Calculated properties

Compound  Space group  Case  Functional  Remark  Result
rocksalt MgS  -  -  DD-r2SCANH  -  DD-r²SCANH E_g(min. direct) − E_g(fundamental) 1.19 eV
ZnAl2GeN4  Pmn21, No. 31  -  r2SCAN+rVV10  -  total magnetic moment per atom 0.00 μB/atom
CoPd15Se32  P-1, No. 2  -  DFT (r2SCAN)  -  G 32 GPa; E 80 GPa
1T-NbTe2  P-3m1  -  r2SCAN+rVV10  -  exfoliation energy 24.3 meV/Å²; exfoliation energy excluding the vdW contribution 5.93 meV/Å²
LiRh3Zn4  I4/mmm, No. 139  -  RPBE  −2.32 eV and −1.22 eV on other faces  S adsorption energy (RPBE) -0.99 eV
Mn3Fe2Ge3  P63/mcm  -  DFT (r2SCAN)  -  V/N 13.7 Å3/atom
BaCd2O3  Pmmn, No. 59  -  hybrid DFT (HSE06)  -  total magnetic moment per atom 0.00 μB/atom
ZrMoP  P-62m, No. 189  -  r2SCAN, for its lowest face  -  surface formation energy per unit area 2.25 J m⁻²; electron work function 4.01 eV
Sc5ZrN4  C2/m  -  DFT (r2SCAN)  -  V/N 14.1 Å3/atom
ordered Hg0.5Zn0.5Se  P-4m2, No. 115  -  r2SCAN+rVV10  -  density 6.90 g/cm3; decomposition energy ΔE_d (compound minus competing phases) 27 meV per atom; cohesive energy (E_coh) 2.47 eV/atom
Mn2CoGe3  Cmmm, No. 65  -  DFT (r2SCAN)  -  ΔE_f -0.08 eV/atom
AlTa11N12  R32, No. 155  -  DFT (r2SCAN)  the magnetic order is undecided  total magnetic moment per atom 0.05 μB/atom
YPt2Zn9  I41/amd, No. 141  -  DFT (r2SCAN)  -  V/N 15.6 Å3/atom
La3B6C2N  C2/m  -  DFT (r2SCAN)  -  total magnetic moment per atom 0.00 μB/atom
UPt2Ga  P63/mmc  -  DFT (r2SCAN)  -  degree of elongation of the equilibrium particle shape 1; Wulff shape flatness 1.11; proportion of the equilibrium particle surface occupied by the dominant facet type 33.5 %; weighted surface energy of the Wulff shape 1.42 J m⁻²; 5 nm particle formation energy -0.681 eV/atom; sphericity of the Wulff shape 0.97
Li2TcF6  P-31m, No. 162  -  r2SCAN+rVV10  -  V/N 10.2 Å3/atom
HgCd2S3  Cc, No. 9  -  HSEsol  -  V/N 24.8 Å3/atom
P4O3S6  P21/m, No. 11  P-site Te  the study of a defect in HSE06 (with r2SCAN+rVV10's lattice and size correction)  -  donor level below the CBM (HSE06) 2.54 eV; defect acceptor charge transition level (CTL) relative to E_V from the HSE06 hybrid functional 2.42 eV; HSE06 trap depth of the deepest defect level, relative to the nearest band edge 1.78 eV
ordered BeSnAs0.5P1.5  C2, No. 5  -  DFT (r2SCAN)  -  hydrogenic donor ionization energy E_D 37.2 meV; hydrogenic donor radius 15.4 Å; static dielectric constant for point-charge screening 12.1
Bi16HfZr7O40  Cm  -  r2SCANh  -  calculated fundamental gap including spin–orbit effects 2.10 eV; density 9.38 g/cm3; decomposition energy ΔE_d (compound minus competing phases) 63 meV per atom
PbP7  P21/c, No. 14  -  DFT (r2SCAN)  -  density 3.90 g/cm3; cohesive energy (E_coh) 3.36 eV/atom
double perovskite Y2CoMnO6  -  -  DFT (r2SCAN)  -  G 84 GPa; E 220 GPa
TlSrCl3  Pnma  -  DFT (r2SCAN)  -  V/N 32.2 Å3/atom
ordered Hf0.75Zr0.125Ti0.125 (0001) surface  P-6m2, No. 187  -  DFT (r2SCAN)  on the Hf3Ti side of (0001), next to Hf  H2O dissociation barrier relative to the adsorbed molecule at the r2SCAN level 0.22 eV